DFT results

Formula	Symmetry	Functional	Result
Cs2Pd(N3)4	P2_1/c, No. 14	DFT-r2SCAN	ΔE(VB1–VB2) 0.00 eV
MgRhGe	P4/nmm, No. 129	DFT-r2SCAN	shear modulus of elasticity 46.3 GPa; Young's modulus 121 GPa; Poisson's ratio 0.31; crystal density 6.53 g/cc; bulk modulus 107 GPa; universal anisotropy factor AU 0.96
CaNiCu2	R-3m, No. 166	DFT-r2SCAN	formation energy from the elements -0.10 eV per atom
Hf4ZnC3	P6_3/mmc, No. 194	DFT-r2SCAN	imaginary dielectric function ε2 (interband only) at 0.5 eV 33; imaginary dielectric function ε2 (interband only) at 0.75 eV 39; imaginary dielectric function ε2 (interband only) at 1 eV 40; imaginary dielectric function ε2 (interband only) at 1.25 eV 26; imaginary dielectric function ε2 (interband only) at 1.5 eV 21; imaginary dielectric function ε2 (interband only) at 2 eV 10
Cu2GeSe3	P31m	DFT-r2SCAN	optical dielectric constant (real part, 633 nm) 5.3; imaginary part of the relative permittivity at 633 nm 6.0
Ba6Sr12Ca	R-3, No. 148	DFT-r2SCAN	electric field gradient Vzz at Ba -1.84 ×10²¹ V/m²; η of the EFG at Ba 0.25; absolute value of eQV_zz/h at the barium nucleus 10.5 MHz; highest-frequency Ba NQR line 5.31 MHz; electric field gradient Vzz at Ca -0.66 ×10²¹ V/m²; η of the EFG at Ca 0.00
Cu3TiS4	P-43m	DFT-r2SCAN	volume 18.4 Å³/atom
Sr3PtP2	Pnma	r²SCAN+rVV10 shifted to the HSE06 gap	long-wavelength refractive index 3.46; high-frequency dielectric constant ε∞ 11.9; real refractive index (589 nm) 3.65; Δn (long-wavelength limit) 0.549; birefringence value (Δn) at λ = 589 nm 0.612; threshold energy for direct absorption of 1 per micrometer 0.67 eV